Task: estimate the PBEsol result for ordered In₀.₂₅Ga₀.₇₅N (Pmm2, #25).
Answer: speed of sound (shear waves, polycrystal) 3.716 km/s and θD from the mean sound velocity 534.1 K

Task: estimate the HSE06 result for the Cd-Zn compound Cd₆Zn (R3̄, #148).
Answer: frequency of the lowest Γ-point optical mode (negative values denote imaginary frequencies) 32.02 cm^-1

Task: estimate the PET-OMat-S (machine-learned potential) result for the iron palladium selenide FePdSe₄ (P2₁/c, #14) (remark: without LO-TO splitting).
Answer: ω_max(Γ) 238 cm^-1

Task: estimate the PBE0 result for the cesium sodium hafnium sulfide Cs₂Na₂HfS₄ (C222, #21).
Answer: theoretical electronic band gap 4.6 eV

Task: estimate the WC result for Na2SnI4 (Cmmm).
Answer: formation enthalpy -1.2 eV atom⁻¹

Q: What does PBEsol give for CuAgSb₂O₄ (Pmn2₁, #31) (remark: doubtful: the gap is so narrow that the bands may be inverted)?
A: The CBM effective mass is 0.71 mₑ.

Q: What does HSE12s give for the strontium barium lead telluride SrBa₂PbTe₄ (P2/m, #10)?
A: The theoretical electronic band gap is 2.5 eV.

Q: What does TASK give for C10H8BrN3O2 (P21/m)?
A: The theoretical electronic band gap is 2.9 eV.

Task: estimate the r2SCAN result for ordered Si₀.₅Sn₀.₅ (Pnnm, #58).
Answer: Hill-averaged shear modulus GH 42.53 GPa, Young's modulus (Voigt–Reuss–Hill average) 104.4 GPa, polycrystalline Poisson's ratio ν (Hill average) 0.228, empirically estimated Vickers hardness 6.422 GPa and isotropic aggregate VP 5.173 km/s

Q: What does r2SCAN give for cobalt diselenide (C2/m, #12) (at 6 gigapascals)?
A: The maximum first-shell Se–neighbour separation r_max is 2.526 Å and the dilatation ΔV/V is -5.183 %.

Q: What does PET-OMat-S (machine-learned potential) give for the Ta-Pt compound Ta₆Pt₇ (R3̄m, #166) (remark: without LO-TO splitting)?
A: The ω_max(Γ) is 266 cm^-1.

Q: What does v2-sregTM give for the Co-Ir-Al compound CoIrAl (F4̄3m, #216) (all spins aligned parallel)?
A: The DOS within ~0.4 eV of EF is 0.655 states/eV per atom, the spin polarisation near the Fermi level is -54.08 % and the largest atomic spin magnetic moment is 1.888 μ_B.

Q: What does PBEsol give for PbSi₄C₄Sn (Cm, #8)?
A: The formation enthalpy is 0.4 eV atom⁻¹.

Q: What does rMS-RPBEl give for ZrTaFe₂Ir₂Ga₂ (P4̄m2, #115)?
A: The DOS within ~0.2 eV of EF is 0.211 states/eV per atom, the spin polarisation near the Fermi level is 90.58 % and the largest atomic spin magnetic moment is 0.696 μ_B.

Q: What does HSE06 give for the sodium lanthanum arsenide Na₃LaAs₂ (P3̄m1, #164)?
A: The theoretical electronic band gap is 1.5 eV.

Task: estimate the evGW0@r²SCAN result for K2S3 (Cmc21) (+1.6% uniaxial strain along [100]).
Answer: theoretical lowest direct bandgap 3.500 eV